Calculated properties

At the mBJ level, trigonal MgCo<sub>2</sub>O<sub>3</sub> [P3m1] shows a net magnetic moment μ of 1.00 μB/atom.
According to PBE+U, TiNbO4 [I-4m2] has a net magnetic moment μ of 0.09 μB/atom.
At the LDA (VWN) level, Mn3Pt [Pm-3m] (remark: not the ground state) shows a net magnetic moment μ of 0.30 μB/atom.
According to optB86b-vdW+U, orthorhombic TiCrO<sub>4</sub> [Pmn2<sub>1</sub>] has a net magnetic moment μ of 0.33 μB/atom.
At the PBEsol level, tetragonal KMnP [P4/nmm] (at p = 8 GPa) (remark: not the ground state) shows a net magnetic moment μ of 0.41 μB/atom.
At the r2SCAN level, tau-MnAl [P4/mmm] shows a net magnetic moment μ of 1.31 μB/atom.
At the PBE level, Mo4FeSe8 [F-43m] shows a net magnetic moment μ of 0.27 μB/atom.
According to PBEsol, InBi2FeO6 [R3] has a net magnetic moment μ of 0.50 μB/atom.